compound, space group, system, method, electron work function [eV]
tetragonal TiW₂ (0 0 1), I4/mmm, 9.5 Å film, LDA, 4.36
SrAl, -, "(11-20) film, about 9 Å thick, with Sn for the outermost Al", HSE06, 3.33
orthorhombic KAu₃Sn₃ (0 0 1), Pmmn, 9.3 Å film, optB86b-vdW, 4.44
orthorhombic Nb₅Ge (0 1 0), Cmmm, 6.8 Å film, vdW-DF, 4.30
tetragonal Y₂IrIn (1 1 0), P4/mmm, 7.3 Å film, BEEF-vdW, 3.72
monoclinic Au₄Sn₂Bi₃ (1 1 0), C2/m, 7.9 Å film, PBEsol, 4.31
Pt2NiCu3, C2/m, "(110) surface, 10.1 Å film", PBEsol, 4.86
tetragonal UPS (1 0 0), P4/nmm, 7.4 Å film, PBEsol+SOC, 4.00